Simulation summary

formula, symmetry, theory, remark, result
YZnGe, "P63/mmc, No. 194", "phonons alone in r2SCAN, at 300 K", -, "mean free path of electrons at 300 K in r2SCAN, with any correction for spin-orbit coupling 12.9 nm; phonon-limited resistivity at 300 K 31.01 μΩ cm"
MgZn4Se5, P3m1, G0W0 with the Wannier-Mott model (from r2SCAN), with the binding by the Wannier-Mott model, calculated optical gap by G0W0 and the Bethe-Salpeter equation 2.78 eV; energy of the lowest direct exciton by G0W0 and the Bethe-Salpeter equation 2.78 eV
K4Pd(PO4)2, "P-1, No. 2", r2SCAN+rVV10, -, volume 16 Å³ per atom
τ-manganese aluminum (100) surface, "P4/mmm, No. 123", r²SCAN, -, surface energy 1.9 J/m²